First-principles data

Crystal, Space group, System, Functional, Remark, Result, experiment
tetragonal AlIn2Sb3, I-4m2, "neutral Al vacancy defect, 30-atom cell", DFT-PBEsol, -, mean outward shift of the defect site's first shell of neighbours -0.374 Å; largest shift of a host atom 0.383 Å, -
orthorhombic Sn2Ag3Li3, Pmm2, "Sb at the Sn position (site 1 of 2), 1 in 8", DFT-PBE, -, substitution energy -0.18 eV, -
tetragonal ordered GaSb0.5P0.5, P-4m2, -, DFT-PBEsol, -, shear modulus (Hill average) 38.56 GPa; Young's modulus (Hill average) 96.47 GPa; energy of mixing from GaSb and GaP in the F-43m structure 72.14 meV/atom; Poisson's ratio (Hill average) 0.251; longitudinal speed of sound in a polycrystal 4.796 km/s; transverse speed of sound in a polycrystal 2.766 km/s, -
tetragonal ordered Cd0.6Hg0.4Te(100) surface, I-4m2, 4.6 Å film, DFT-PBEsol, -, electron affinity 3.73 eV, -
monoclinic Ti2ZrHf2N5, C2/m, "Sn at the Ti position, 1 in 6", DFT-r2SCAN, -, substitution energy 6.33 eV, -
beta-zirconium monosilicide, Cmcm, "neutral N at an interstitial site, 24-atom cell, Zr-rich", DFT-PBE, -, formation energy 0.58 eV, -
monoclinic Hf3CN2, P21/m, "neutral C self-interstitial, 24-atom cell, from the pure elements", MACE-MPA-0 (machine-learned potential), -, formation energy 4.17 eV, -
Ge2PBr, Pmn21, "sheet, 2 layers", DFT (LDA), -, theoretical smallest direct gap 1.117 eV, -
CuO, P42/mmc, "Ag substituting for Cu, 12.5% Ag", DFT-PBE, -, lattice constant c 5.194 Å; mean distance from the doped site to its 4 nearest neighbours 2.174 Å; change in volume per atom 4.094 %, -
rock-salt sodium fluoride, Fm-3m, -, DFT-PBE, -, bulk modulus 46 GPa, "bulk modulus = 46.7 GPa (villiaumite, piston-cylinder compression)"
rhombohedral Si2CGe(11-20) surface, R3m, 3.4 Å film, PBE+D3(BJ), -, theoretical band gap 0.63 eV, -
rhombohedral ordered Hf0.5Zr0.5C, R-3m, "Ge at the C position, 1 in 32", DFT-PBE, doubtful: it includes the strain energy of another functional's geometry, substitution energy 3.06 eV, -